Computed values

Compound	Functional	Remark	Common logarithm of an upper bound on the high-pressure-limit rate constant in s⁻¹ at 200 °C	Common logarithm of an upper bound on the high-pressure-limit rate constant in s⁻¹ at 300 °C	Common logarithm of an upper bound on the high-pressure-limit rate constant in s⁻¹ at 400 °C
gas-phase reaction RhCp(CO)(PH3) → RhCp(CO) + PH3	a collision-limit estimate on CCSD(T)//PBE0-D3(BJ)	not checked against measurements; a ground state's spin is unsure	-4.5	-0.6	2.2
gas-phase reaction Ge(iPr)Cl3 → GeCl3 + iPr	a collision-limit estimate on ωB97M-V//PBE0-D3(BJ)	not checked against measurements	-13.8	-7.9	-3.8
gas-phase reaction NiCl2(AsH3) → NiCl2 + AsH3	a collision-limit estimate on PBE0-D3(BJ)	not checked against measurements	8.1	9.4	10.3
gas-phase reaction GeH2Br2 → GeHBr2 + H	a collision-limit estimate on PBE0-D3(BJ)	not checked against measurements	-17.6	-11.5	-7.3